{"formula": "CdCoO2", "sg": "No. 115", "case": "uniaxial strain ε = +0.5% along [110]", "xc": "MACE-MPA-0 (machine-learned potential)", "elastic strain energy [meV atom⁻¹]": 0.042, "uniaxial stress σ (positive in tension) [GPa]": 0.192}
{"formula": "Ta2NbN3", "sg": "No. 174", "case": "-2.25% biaxial strain parallel to (10-10)", "xc": "SevenNet-l3i5 (machine-learned potential)", "elastic strain energy [meV atom⁻¹]": 15.97, "average in-plane stress (tensile positive) [GPa]": -9.619}
{"formula": "ordered Ta0.5Nb0.5C", "sg": "No. 174", "case": "-3% biaxial strain parallel to (10-10)", "xc": "PET-OMAD-S (machine-learned potential)", "elastic strain energy [meV atom⁻¹]": 33.43, "average in-plane stress (tensile positive) [GPa]": -15.16}
{"formula": "MoSeTe", "case": "2D sheet, uniaxial strain of +1.5% in the sheet plane, transverse to the shortest primitive vector, no Poisson relaxation", "xc": "Stillinger-Weber (force field)", "elastic strain energy [meV atom⁻¹]": 2.224, "2D uniaxial stress σ (positive in tension) [N/m]": 1.375}